Calculated properties

Compound	System	Method	Remark	In 3d binding energy relative to gas-phase InCl3 (solid referenced to the In0.5Ga0.5As valence band maximum, gas to the vacuum level) [eV]
pseudomorphic In0.5Ga0.5As on InP(001)	mean line of the regular In atoms inside the In0.5Ga0.5As in a stack	PBEsol ΔSCF on HSE06 geometries	one small model of the interface; the alloy is an ordered stand-in	-9.02